Relaxed structures from a DFT study of interstitial Ta in B4C (Cm)

They can include metastable forms and reference structures, such as a clean host or a free molecule. Learned potentials proposed many of the starting structures, and made any amorphous part.

A periodic cell (B96C24Ta, charge -3), relaxed in DD-RSH-CAM with forces of up to 0.56 eV/Å left:
121
Lattice="-4.8622 0 8.8409 -8.7521 -5.594 -0.0004 8.7521 -5.594 0.0004" pbc="T T T"
B -4.354 -8.347 0.003
B 0.001 -0.007 0.011
B 0.862 -9.756 0.532
B 0.915 -7.04 0.466
B -3.467 -6.902 0.524
B 5.244 -6.921 0.472
B -3.638 -4.206 0.501
B 5.24 -4.213 0.501
B 0.884 -1.442 0.541
B 0.786 -4.181 0.55
B -0.897 -4.786 0.905
B 2.456 -6.485 1.244
B -2.106 -3.65 1.211
B -1.999 -9.303 1.334
B -1.958 -7.519 1.348
B 2.354 -4.655 1.313
B -2.01 -1.868 1.323
B -0.574 -10.292 1.438
B -4.932 -7.459 1.426
B 3.82 -7.439 1.379
B -6.365 -6.479 1.35
B -0.517 -6.493 1.398
B -6.402 -4.677 1.351
B 3.795 -3.668 1.409
B -5.015 -3.637 1.407
B -0.559 -0.915 1.441
B 1.165 -7.117 2.179
B 5.3 -6.928 2.242
B -3.514 -4.154 2.23
B 0.922 -9.769 2.299
B -3.433 -6.978 2.269
B 5.313 -4.206 2.254
B 0.971 -1.434 2.295
B 0.987 -4.204 2.406
B 2.059 -5.643 2.712
B -2.536 -8.404 2.8
B -6.924 -5.587 2.798
B -2.603 -2.729 2.781
B -4.351 -8.385 2.9
B -8.729 -5.601 2.912
B -4.393 -2.75 2.897
B 0.452 -5.87 2.992
C -3.397 -5.554 3.014
C 1.042 -8.42 3.075
C 5.48 -5.575 3.076
Ta -1.284 -4.853 3.131
C 1.133 -2.769 3.115
B 4.167 -5.598 3.61
B -0.229 -3.118 3.597
B -0.264 -7.942 3.715
B -4.621 -5.544 3.717
C -1.654 -8.44 4.106
C -6.002 -5.584 4.11
C 2.844 -5.613 4.119
C -1.663 -2.755 4.074
C -0.236 -6.471 4.216
B -6.793 -8.376 4.418
C -5.069 -8.399 4.402
B 1.906 -8.385 4.414
B -11.179 -5.598 4.429
C -9.45 -5.594 4.403
C -5.105 -2.777 4.419
B -2.785 -5.52 4.562
B -1.68 -6.998 4.843
B -1.581 -9.756 4.935
B -5.934 -6.962 4.95
B 2.806 -4.233 4.941
B -1.554 -1.43 4.937
B 2.81 -6.97 4.969
B -5.973 -4.217 4.969
B -1.794 -4.036 5.081
B -0.163 -4.564 5.71
B -4.441 -9.307 5.768
B -7.375 -7.477 5.847
B -4.45 -7.522 5.78
B -8.795 -6.487 5.764
B 0.011 -6.462 5.779
B -8.813 -4.689 5.76
B -4.502 -3.673 5.838
B 1.332 -3.675 5.841
B -4.44 -1.9 5.798
B -3.002 -10.29 5.862
B 1.379 -7.481 5.928
B -3.061 -6.504 5.898
B -7.407 -3.69 5.863
B -2.995 -0.907 5.873
B -3.141 -4.635 5.994
B -1.506 -6.986 6.647
B -1.479 -9.761 6.689
B -10.225 -6.991 6.706
B -5.882 -6.982 6.666
B 2.885 -6.974 6.722
B -5.903 -4.239 6.716
B 2.86 -4.229 6.689
B -1.552 -4.106 6.734
B -0.636 -5.551 7.139
B -5.013 -8.407 7.205
B -9.291 -5.58 7.226
B -6.796 -8.381 7.318
B -11.134 -5.583 7.342
B -2.431 -5.571 7.329
B -6.803 -2.809 7.345
B -5.02 -2.797 7.252
C -5.708 -5.66 7.42
C -1.369 -8.361 7.484
C 3.017 -5.598 7.534
C -1.366 -2.736 7.567
B -2.716 -8.381 7.93
B 1.645 -5.582 7.92
B -2.709 -2.824 8.022
B -6.787 -5.326 8.398
C -4.041 -8.421 8.474
C 0.312 -5.556 8.451
C -8.321 -5.533 8.51
C -4.055 -2.808 8.523
B -4.79 -5.64 8.678
C -7.501 -8.374 8.813
B -0.532 -8.348 8.808
C -11.88 -5.591 8.825
C -3.077 -5.603 8.797
C -7.573 -2.739 8.787

A periodic cell (B96C24Ta, charge +5), relaxed in DD-RSH-CAM with forces of up to 0.23 eV/Å left:
121
Lattice="-4.8622 0 8.8409 -8.7521 -5.594 -0.0004 8.7521 -5.594 0.0004" pbc="T T T"
B 0.877 -9.739 0.501
B -3.502 -6.965 0.496
B 0.88 -7.046 0.499
B 5.16 -6.915 0.475
B -3.588 -4.273 0.475
B 0.919 -4.178 0.499
B 5.253 -4.226 0.496
B 0.922 -1.421 0.501
B -2.155 -3.734 1.242
B -2.156 -1.868 1.239
B -1.997 -9.29 1.316
B -1.996 -7.499 1.312
B -6.313 -6.457 1.304
B 2.37 -6.519 1.318
B -6.382 -4.673 1.317
B 2.438 -4.734 1.304
B -0.566 -10.246 1.414
B -4.93 -7.484 1.414
B 3.764 -7.489 1.411
B -0.567 -6.538 1.413
B -0.557 -4.786 1.382
B -4.988 -3.699 1.412
B 3.822 -3.706 1.416
B -0.561 -0.808 1.389
B -3.419 -6.973 2.244
B 5.334 -4.217 2.245
B 0.95 -9.741 2.261
B -7.632 -6.966 2.299
B 0.949 -7.043 2.259
B 5.251 -6.934 2.257
B -3.5 -4.254 2.255
B 1.108 -4.228 2.297
Ta -0.54 -2.796 2.357
B -2.536 -8.391 2.766
B 1.861 -5.648 2.793
B -6.89 -5.542 2.795
B -2.683 -2.798 2.819
B -4.315 -8.391 2.89
B -8.722 -5.564 2.923
B 0.032 -5.628 2.921
B -4.418 -2.8 2.911
C 1.075 -8.392 3.089
C -3.297 -5.603 3.066
C 5.455 -5.587 3.07
C 1.249 -2.798 3.178
B -0.268 -8.391 3.585
B -4.632 -5.6 3.568
B 4.119 -5.587 3.568
C -1.614 -8.39 4.065
C -5.969 -5.577 4.083
C 2.78 -5.609 4.081
C -1.563 -2.796 4.134
B -6.609 -8.393 4.409
C -4.973 -8.387 4.407
B 1.939 -8.392 4.411
C -9.472 -5.577 4.376
B -2.453 -5.607 4.394
C -0.721 -5.608 4.373
B 6.3 -5.584 4.396
C -5.095 -2.796 4.403
B 0.197 -2.796 4.591
B -1.569 -9.745 4.922
B -1.565 -7.036 4.92
B 2.816 -6.963 4.943
B -5.88 -6.917 4.938
B 2.87 -4.273 4.938
B -5.934 -4.224 4.942
B -1.615 -4.178 4.936
B -1.608 -1.415 4.938
B -8.856 -6.505 5.686
B -0.045 -6.497 5.734
B -8.798 -4.693 5.732
B -0.107 -4.686 5.68
B -3 -10.283 5.842
B -4.408 -9.302 5.762
B -7.357 -7.5 5.795
B -4.406 -7.485 5.764
B 1.368 -7.478 5.833
B -2.998 -6.499 5.845
B -3.031 -4.692 5.846
B -7.385 -3.707 5.835
B -4.438 -3.698 5.768
B 1.396 -3.683 5.796
B -4.438 -1.899 5.765
B -3.03 -0.903 5.848
B -1.475 -9.769 6.668
B -5.85 -6.952 6.693
B -1.47 -7.012 6.665
B 2.879 -6.97 6.689
B -5.873 -4.216 6.687
B -1.513 -4.166 6.683
B 2.901 -4.237 6.691
B -1.513 -1.427 6.684
B -5.007 -8.392 7.21
B -9.36 -5.614 7.183
B -0.605 -5.571 7.18
B -5.003 -2.796 7.216
B -6.798 -8.392 7.318
B -11.155 -5.593 7.306
B -2.402 -5.596 7.305
B -6.808 -2.796 7.301
C -1.374 -8.389 7.474
C -5.736 -5.588 7.509
C 3.02 -5.598 7.51
C -1.361 -2.797 7.492
B -2.726 -8.39 7.939
B -7.09 -5.596 7.964
B 1.665 -5.592 7.965
B -2.708 -2.797 7.972
C -4.057 -8.392 8.483
C -8.434 -5.614 8.467
C 0.321 -5.575 8.468
C -4.051 -2.798 8.516
C -7.601 -2.796 8.748
B -4.837 -11.168 8.799
C -7.517 -8.391 8.789
B -0.541 -8.393 8.798
C -11.865 -5.578 8.797
B -4.837 -5.618 8.798
C -3.111 -5.61 8.795
B -0.492 -2.799 8.816

A periodic cell (B96C24Ta, charge -4, net moment 1 μB), relaxed in DD-RSH-CAM:
121
Lattice="-4.8622 0 8.8409 -8.7521 -5.594 -0.0004 8.7521 -5.594 0.0004" pbc="T T T"
B 0 -5.576 0.016
B 4.399 -2.829 0.005
B 0.889 -9.726 0.486
B -3.508 -6.965 0.505
B 0.868 -7.01 0.536
B 5.104 -6.966 0.503
B -3.509 -4.259 0.485
B 5.291 -4.272 0.523
B 0.884 -4.136 0.544
B 0.779 -1.4 0.567
B -0.938 -0.794 0.871
B -6.283 -4.689 1.25
B -2.096 -1.945 1.201
B -1.994 -7.474 1.336
B -6.377 -6.505 1.314
B 2.391 -4.694 1.35
B -2.017 -3.729 1.328
B -0.517 -10.275 1.412
B -1.957 -9.256 1.359
B -4.95 -7.499 1.408
B 3.739 -7.538 1.41
B -0.569 -6.477 1.447
B 2.354 -6.499 1.358
B -0.559 -4.667 1.444
B -4.932 -3.735 1.381
B 3.823 -3.71 1.429
B 1.197 -9.638 2.182
B 5.235 -7.018 2.223
B -3.445 -4.244 2.245
B -3.432 -9.788 2.264
B -3.435 -6.968 2.257
B 0.932 -6.995 2.307
B 0.972 -4.137 2.3
B -7.74 -6.96 2.384
B -6.702 -5.536 2.712
B -2.534 -8.362 2.803
B 1.84 -5.58 2.804
B -2.589 -2.845 2.783
B -4.349 -8.383 2.9
B 0.029 -5.571 2.92
B -4.387 -2.827 2.9
C 5.345 -5.613 2.998
B -8.317 -5.282 2.978
C 1.054 -8.341 3.085
C -3.274 -5.599 3.082
C 1.133 -2.793 3.118
Ta -1.314 -0.68 3.057
B -0.262 -2.461 3.533
B -4.597 -5.575 3.594
B -0.256 -8.835 3.719
B 4.162 -5.631 3.771
C -1.654 -8.335 4.105
C -5.915 -5.564 4.123
C 2.76 -5.59 4.118
C -1.649 -2.846 4.081
C -8.991 -4.709 4.228
B -6.804 -8.393 4.425
C -5.073 -8.367 4.404
B 1.914 -8.384 4.421
B -2.428 -5.583 4.435
C -0.697 -5.585 4.409
C -5.098 -2.803 4.42
B 5.967 -5.658 4.55
B -1.676 -9.78 4.844
B -1.574 -7.021 4.935
B -5.949 -6.942 4.946
B -1.561 -4.158 4.946
B 2.78 -6.957 4.977
B -5.933 -4.208 4.971
B 2.821 -4.211 4.954
B -1.733 -1.527 5.062
B -4.444 -9.248 5.787
B -4.44 -7.466 5.768
B -8.895 -6.608 5.769
B -0.058 -6.497 5.768
B -8.724 -4.74 5.786
B -0.042 -4.696 5.766
B -4.431 -3.689 5.805
B -4.487 -1.915 5.831
B -3.052 -10.266 5.896
B -7.414 -7.497 5.857
B 1.354 -7.489 5.869
B -3 -6.483 5.868
B -2.993 -4.681 5.878
B -7.364 -3.7 5.939
B 1.378 -3.698 5.858
B -3.117 -0.965 5.975
B -1.502 -9.795 6.65
B -1.479 -7.018 6.692
B -5.887 -6.947 6.693
B 2.862 -6.935 6.723
B -5.854 -4.199 6.723
B -1.472 -4.19 6.709
B 2.878 -4.194 6.669
B -1.536 -1.479 6.733
B -5.01 -8.358 7.209
B -9.388 -5.633 7.163
B -0.541 -5.6 7.228
B -6.789 -8.39 7.323
B -11.189 -5.619 7.331
B -2.384 -5.598 7.343
B -6.796 -2.779 7.347
B -5.007 -2.782 7.254
C 3.05 -5.513 7.42
C -1.374 -8.413 7.491
C -5.739 -5.576 7.539
C -1.365 -2.854 7.568
B -2.719 -8.404 7.948
B -7.117 -5.595 7.913
B -2.704 -2.729 8.028
B 1.962 -5.844 8.401
C -4.047 -8.348 8.482
C -8.441 -5.62 8.468
C 0.422 -5.642 8.509
C -4.052 -2.769 8.532
B -4.773 -11.127 8.677
C -7.499 -8.39 8.816
B -0.527 -8.423 8.81
C -11.827 -5.594 8.798
C -3.128 -5.582 8.828
C -7.57 -2.852 8.79

A periodic cell (B96C24Ta, charge -1, net moment 2 μB), relaxed in DD-RSH-CAM with forces of up to 0.44 eV/Å left:
121
Lattice="-4.8622 0 8.8409 -8.7521 -5.594 -0.0004 8.7521 -5.594 0.0004" pbc="T T T"
B 0.005 -5.588 0.007
B 4.397 -2.815 0.012
B 0.926 -9.723 0.467
B -3.497 -6.962 0.511
B 0.88 -7.015 0.531
B 5.226 -6.97 0.486
B -3.494 -4.254 0.475
B 5.269 -4.245 0.533
B 0.882 -4.15 0.539
B 0.949 -1.439 0.487
B -6.275 -4.688 1.235
B -1.999 -1.952 1.231
B -0.534 -0.999 1.188
B -1.976 -7.492 1.334
B -6.337 -6.508 1.33
B 2.373 -6.487 1.348
B -1.994 -3.732 1.322
B -0.483 -10.282 1.415
B -1.958 -9.29 1.353
B -4.925 -7.493 1.427
B 3.784 -7.504 1.395
B -0.56 -6.49 1.436
B -0.557 -4.681 1.434
B 2.385 -4.687 1.354
B -4.909 -3.715 1.374
B 3.815 -3.705 1.44
B 1.192 -9.613 2.164
B 5.276 -7.013 2.226
B -3.435 -4.244 2.237
B -7.801 -6.988 2.298
B -3.415 -6.974 2.263
B 0.942 -6.993 2.294
B 5.323 -4.205 2.274
B 0.946 -4.146 2.297
B -6.747 -5.524 2.714
B -2.521 -8.379 2.8
B 1.831 -5.578 2.798
B -2.571 -2.844 2.768
B -4.34 -8.39 2.909
B 0.023 -5.579 2.909
B -4.372 -2.817 2.886
C 5.37 -5.623 3.027
B -8.351 -5.215 2.951
C 1.066 -8.333 3.078
C -3.281 -5.597 3.077
C 1.075 -2.793 3.106
Ta -1.313 -0.684 3.228
B -4.597 -5.592 3.613
B -0.228 -8.816 3.716
B 4.135 -5.632 3.738
B -0.213 -2.452 3.777
C -1.636 -8.353 4.102
C -5.937 -5.571 4.1
C 2.749 -5.592 4.112
C -1.679 -2.805 4.091
C -9.019 -4.719 4.261
C -5.078 -8.381 4.404
B 1.923 -8.382 4.414
B -2.436 -5.583 4.424
C -0.706 -5.587 4.395
C -5.097 -2.795 4.41
B 1.956 -2.802 4.398
B 5.902 -5.666 4.611
B -1.714 -9.77 4.869
B -1.581 -7.024 4.926
B -5.963 -6.947 4.939
B -1.571 -4.154 4.933
B 2.778 -6.954 4.971
B -5.942 -4.212 4.96
B 2.811 -4.227 4.956
B -1.868 -1.548 5.108
B -8.933 -6.606 5.671
B -4.457 -9.249 5.797
B -7.432 -7.508 5.832
B -4.458 -7.467 5.766
B -0.077 -6.496 5.758
B -8.729 -4.701 5.793
B -0.062 -4.698 5.754
B -4.442 -3.687 5.785
B -4.507 -1.912 5.838
B -3.07 -10.247 5.924
B 1.345 -7.482 5.868
B -3.018 -6.487 5.856
B -3.009 -4.673 5.861
B -7.364 -3.687 5.933
B 1.366 -3.71 5.851
B -3.166 -0.938 6.04
B -1.511 -9.78 6.673
B -1.5 -7.018 6.68
B 2.847 -6.964 6.724
B -5.905 -6.947 6.69
B -5.86 -4.212 6.712
B -1.488 -4.175 6.694
B 2.874 -4.2 6.695
B -1.556 -1.471 6.739
B -5.022 -8.358 7.217
B -9.386 -5.622 7.152
B -0.621 -5.596 7.204
B -5.014 -2.798 7.247
B -6.805 -8.386 7.325
B -11.172 -5.599 7.346
B -2.414 -5.593 7.331
B -6.786 -2.794 7.34
C -1.355 -8.402 7.497
C -5.733 -5.582 7.53
C 3.035 -5.567 7.513
C -1.338 -2.836 7.555
B -2.707 -8.37 7.937
B -7.096 -5.607 7.941
B 1.69 -5.591 7.99
B -2.688 -2.826 7.988
C -4.039 -8.354 8.47
C -8.437 -5.621 8.454
C 0.342 -5.6 8.488
C -4.027 -2.81 8.49
C -7.5 -8.392 8.82
B -13.548 -5.584 8.788
C -11.831 -5.577 8.795
C -3.128 -5.584 8.823
B -9.24 -2.814 8.801
C -7.528 -2.827 8.785

A periodic cell (B96C24Ta, charge -1), relaxed in DD-RSH-CAM with forces of up to 0.12 eV/Å left:
121
Lattice="-4.8622 0 8.8409 -8.7521 -5.594 -0.0004 8.7521 -5.594 0.0004" pbc="T T T"
B -4.348 -8.411 0.018
B 0.001 -5.587 0.005
B 0.933 -9.716 0.468
B -3.494 -6.962 0.516
B 0.875 -7.015 0.528
B 5.216 -6.959 0.496
B -3.486 -4.248 0.478
B 5.273 -4.246 0.545
B 0.879 -4.15 0.532
B 0.946 -1.441 0.48
B -6.281 -4.677 1.237
B -1.992 -1.952 1.235
B -0.488 -0.972 1.197
B -1.978 -7.496 1.342
B -6.321 -6.497 1.323
B 2.364 -6.488 1.346
B 2.381 -4.688 1.349
B -1.997 -3.736 1.333
B -0.47 -10.282 1.396
B -1.954 -9.297 1.368
B -4.923 -7.496 1.427
B 3.776 -7.503 1.393
B -0.565 -6.491 1.437
B -0.56 -4.681 1.433
B -4.913 -3.708 1.371
B 3.815 -3.708 1.445
B 1.171 -9.637 2.174
B 5.259 -7.006 2.244
B -3.44 -4.247 2.236
B -3.432 -9.799 2.293
B -7.778 -6.988 2.309
B -3.416 -6.974 2.268
B 0.933 -6.999 2.292
B 0.946 -4.146 2.287
B -6.732 -5.545 2.704
B -2.527 -8.374 2.817
B 1.811 -5.579 2.791
B -2.592 -2.855 2.779
B -4.346 -8.389 2.915
B 0.013 -5.579 2.909
B -4.382 -2.82 2.884
B -8.338 -5.266 2.988
C 1.044 -8.341 3.074
C -3.283 -5.595 3.079
C 5.367 -5.62 3.089
C 1.083 -2.795 3.104
Ta -1.349 -0.747 3.178
B -4.596 -5.598 3.622
B 4.065 -5.635 3.647
B -0.28 -2.527 3.638
B -0.27 -8.798 3.713
C -1.656 -8.318 4.122
C -5.937 -5.576 4.103
C 2.723 -5.587 4.109
C -1.703 -2.829 4.097
C -9.001 -4.689 4.213
C -5.085 -8.385 4.407
B 1.907 -8.384 4.407
B -2.444 -5.576 4.432
C -0.712 -5.581 4.403
C -5.102 -2.795 4.402
B 1.939 -2.805 4.409
B 6.008 -5.636 4.622
B -1.66 -9.729 4.881
B -5.967 -6.952 4.944
B -1.589 -7.004 4.934
B -1.582 -4.155 4.944
B 2.78 -6.961 4.959
B -5.949 -4.211 4.954
B 2.807 -4.224 4.958
B -1.8 -1.549 5.109
B -8.912 -6.616 5.716
B -4.454 -9.263 5.796
B -7.427 -7.509 5.845
B -4.457 -7.476 5.767
B -0.079 -6.49 5.762
B -8.746 -4.711 5.775
B -0.068 -4.693 5.759
B -4.446 -3.683 5.78
B -4.494 -1.902 5.822
B -3.057 -10.256 5.928
B 1.343 -7.48 5.864
B -3.023 -6.483 5.864
B -3.017 -4.672 5.871
B -7.374 -3.691 5.924
B 1.361 -3.71 5.858
B -3.13 -0.934 6.03
B -1.492 -9.774 6.669
B -5.899 -6.953 6.691
B -1.5 -7.014 6.686
B 2.851 -6.962 6.713
B -5.863 -4.21 6.705
B -1.495 -4.174 6.703
B 2.872 -4.204 6.698
B -1.538 -1.473 6.751
B -5.018 -8.365 7.217
B -9.371 -5.621 7.153
B -0.625 -5.592 7.209
B -5.013 -2.793 7.236
B -6.8 -8.389 7.334
B -11.159 -5.597 7.345
B -2.42 -5.594 7.337
B -6.786 -2.788 7.334
C -1.35 -8.394 7.502
C -5.731 -5.582 7.524
C 3.034 -5.576 7.519
C -1.333 -2.841 7.571
B -2.702 -8.371 7.938
B -7.091 -5.608 7.941
B 1.682 -5.575 7.976
B -2.688 -2.824 7.975
C -4.037 -8.351 8.468
C -8.427 -5.615 8.463
C 0.34 -5.594 8.494
C -4.028 -2.809 8.482
C -7.496 -8.394 8.831
B -0.486 -8.399 8.805
B -13.528 -5.564 8.78
C -11.813 -5.579 8.796
C -3.133 -5.584 8.824
C -7.515 -2.8 8.793

A periodic cell (B96C24Ta, net moment 1 μB), relaxed in HSE06:
121
Lattice="-4.8622 0 8.8409 -8.7521 -5.594 -0.0004 8.7521 -5.594 0.0004" pbc="T T T"
B -4.361 -8.382 0.005
B 4.385 -8.378 0.004
B -0.104 -5.578 0.002
B 0.931 -9.735 0.443
B 0.829 -7.002 0.542
B -3.508 -6.922 0.546
B 5.237 -6.937 0.532
B 0.855 -4.155 0.519
B 5.268 -4.217 0.533
B 0.869 -1.421 0.487
B -3.499 -4.212 0.564
B -0.535 -10.216 1.304
B -1.982 -9.253 1.346
B -6.349 -6.482 1.311
B -6.319 -4.688 1.267
B 2.381 -4.703 1.34
B -4.943 -7.491 1.43
B -2.008 -7.466 1.369
B 3.786 -7.463 1.435
B 2.341 -6.491 1.369
B -4.933 -3.678 1.428
B -2.025 -3.65 1.352
B 3.814 -3.705 1.434
B -2.017 -1.863 1.352
B -0.575 -0.858 1.387
B -0.603 -6.477 1.474
B -0.596 -4.639 1.474
B 1.058 -9.689 2.156
B 0.98 -1.403 2.206
B -3.417 -9.803 2.279
B -3.444 -6.962 2.286
B 0.905 -7.043 2.312
B 5.295 -6.946 2.281
B -3.454 -4.199 2.29
B 0.954 -4.163 2.285
B -6.891 -5.549 2.724
B -8.701 -5.379 2.712
B -2.547 -8.369 2.817
B 1.812 -5.604 2.813
B -2.606 -2.794 2.785
B -4.352 -8.395 2.899
B -4.385 -2.779 2.915
B 0.012 -5.621 2.964
C 0.99 -8.419 3.096
C -3.313 -5.581 3.114
C 5.468 -5.582 3.098
C 1.049 -2.746 3.099
B -0.393 -3.278 3.175
B -4.658 -5.578 3.584
B 4.146 -5.599 3.644
B -0.337 -8.9 3.703
C -1.606 -2.94 4.017
C -1.66 -8.313 4.134
C -6.009 -5.591 4.082
C 2.771 -5.6 4.089
C -9.312 -4.886 4.128
C -5.073 -8.394 4.39
B 1.899 -8.398 4.403
Ta -8.8 -6.883 4.408
B -11.076 -5.631 4.36
B -2.454 -5.603 4.446
C -0.707 -5.612 4.442
C -5.113 -2.798 4.401
B 1.95 -2.816 4.429
B -1.561 -7.007 4.949
B 2.785 -6.969 4.946
B -1.733 -9.645 4.956
B -5.876 -6.964 4.961
B 2.815 -4.252 4.952
B -5.951 -4.221 4.953
B -1.572 -4.217 4.964
B -1.933 -1.641 4.971
B -4.371 -7.53 5.749
B -8.705 -4.729 5.698
B -3.017 -10.343 5.834
B -4.413 -9.329 5.75
B -0.061 -6.495 5.788
B -0.063 -4.7 5.797
B -4.455 -3.713 5.779
B -4.489 -1.919 5.782
B 1.353 -7.483 5.858
B -2.988 -6.505 5.869
B -3.018 -4.692 5.877
B -7.378 -3.676 5.878
B 1.388 -3.726 5.887
B -3.099 -0.958 5.883
B -7.232 -7.529 5.998
B -8.363 -6.337 6.345
B -10.1 -7.049 6.634
B -5.725 -6.974 6.708
B -1.485 -7.017 6.708
B 2.855 -6.991 6.695
B -10.22 -4.193 6.674
B -5.881 -4.249 6.708
B -1.5 -4.176 6.717
B 2.915 -4.244 6.695
B -4.925 -8.414 7.2
B -0.624 -5.593 7.237
B -5.012 -2.817 7.22
B -11.178 -5.63 7.294
B -6.796 -2.805 7.34
B -6.704 -8.437 7.372
B -9.452 -5.58 7.398
B -2.427 -5.592 7.351
C -1.323 -8.407 7.51
C -5.831 -5.628 7.525
C 3.021 -5.616 7.495
C -1.335 -2.798 7.521
B -7.36 -5.758 7.632
B -2.665 -8.374 7.965
B 1.677 -5.602 7.982
B -2.699 -2.753 7.951
C -3.999 -8.35 8.487
C 0.344 -5.578 8.512
C -4.038 -2.795 8.498
C -8.467 -5.53 8.625
B -4.845 -11.176 8.784
C -7.488 -8.365 8.836
C -11.873 -5.598 8.768
C -3.183 -5.575 8.836
C -7.513 -2.783 8.832

A periodic cell (B96C24Ta, charge +2, net moment 1 μB), relaxed in r2SCAN with forces of up to 0.60 eV/Å left:
121
Lattice="-4.8622 0 8.8409 -8.7521 -5.594 -0.0004 8.7521 -5.594 0.0004" pbc="T T T"
B -0.029 -5.582 0.025
C 1.735 -5.576 0.026
Ta -6.35 -4.158 0.032
B -3.515 -6.959 0.528
B 5.252 -6.935 0.529
B -3.448 -4.227 0.539
B 5.227 -4.23 0.526
B 0.867 -1.514 0.469
B 0.432 -9.423 0.581
B 0.864 -6.958 0.553
B 0.862 -4.185 0.552
B -2.041 -9.27 1.347
B -6.311 -6.43 1.279
B -1.938 -3.666 1.335
B -1.967 -1.876 1.327
B -0.633 -10.284 1.438
B -4.952 -7.489 1.428
B -2.014 -7.473 1.354
B 2.375 -6.493 1.386
B -0.563 -4.679 1.449
B 2.38 -4.696 1.377
B 3.789 -3.698 1.441
B -0.547 -0.899 1.409
B 3.825 -7.456 1.462
B -0.587 -6.489 1.458
B -4.786 -3.65 1.601
B -5.957 -4.785 1.944
B 1.066 -9.716 2.223
B 0.932 -7.006 2.304
B -3.454 -6.938 2.283
B 5.361 -6.938 2.277
B -3.287 -4.215 2.293
B 0.945 -4.168 2.298
B 5.299 -4.2 2.273
B 0.95 -1.408 2.26
B -2.57 -8.371 2.793
B 1.811 -5.593 2.824
B -2.484 -2.773 2.785
B -4.361 -8.378 2.911
B -8.741 -5.604 2.873
B 0.002 -5.593 2.927
B -6.977 -5.631 2.957
B -4.26 -2.739 2.961
C 1.082 -8.384 3.114
C -3.419 -5.564 3.108
C 5.452 -5.571 3.077
C 1.106 -2.776 3.091
B -4.935 -5.397 3.243
B -0.262 -8.393 3.594
B 4.11 -5.59 3.568
B -0.231 -2.831 3.574
C -1.613 -8.398 4.083
C 2.778 -5.611 4.093
C -1.569 -2.842 4.082
C -6.037 -5.664 4.216
C -5.068 -8.403 4.405
C -9.446 -5.605 4.357
B -2.546 -5.622 4.419
C -0.752 -5.615 4.401
B -6.792 -2.808 4.43
C -5.052 -2.817 4.415
B 1.959 -2.811 4.423
B -2.422 -0.018 4.372
B -1.567 -9.773 4.913
B -1.569 -7.035 4.932
B 2.812 -4.255 4.947
B -1.52 -1.464 4.889
B -5.927 -6.98 4.989
B 2.831 -6.968 4.955
B -5.947 -4.268 4.968
B -1.608 -4.196 4.952
B -8.768 -6.515 5.722
B -0.035 -6.491 5.747
B -8.784 -4.717 5.743
B -3.008 -10.331 5.811
B -4.442 -9.34 5.773
B -4.449 -7.557 5.78
B -0.073 -4.711 5.767
B -4.443 -3.73 5.791
B 1.357 -3.726 5.849
B -4.418 -1.933 5.767
B -2.986 -0.969 5.753
B -7.373 -7.511 5.855
B 1.383 -7.486 5.853
B -3.016 -6.554 5.92
B -3.038 -4.717 5.893
B -7.381 -3.703 5.857
B -1.464 -9.788 6.633
B -1.432 -1.482 6.619
B -5.882 -6.988 6.716
B -1.438 -7.031 6.689
B 2.9 -6.976 6.706
B -5.88 -4.233 6.708
B -1.495 -4.183 6.698
B 2.864 -4.245 6.694
B -5.048 -8.403 7.203
B -11.179 -5.78 7.183
B -9.34 -5.632 7.172
B -0.608 -5.594 7.226
B -4.994 -2.821 7.225
B -6.823 -8.412 7.328
B -6.787 -2.799 7.323
B -2.411 -5.579 7.386
C -1.398 -8.416 7.489
B -2.882 -7.846 7.461
C -5.743 -5.611 7.537
C 3.024 -5.599 7.522
C -1.378 -2.807 7.506
B -7.089 -5.602 8.004
B 1.684 -5.598 8.002
B -2.726 -2.819 7.995
C -4.045 -8.222 8.431
C -8.436 -5.591 8.505
C 0.339 -5.589 8.505
C -4.06 -2.882 8.522
C -11.918 -6.009 8.586
B -4.786 -11.115 8.788
C -7.531 -8.389 8.815
B -0.474 -8.356 8.828
C -7.504 -2.798 8.805
B -0.509 -2.799 8.837
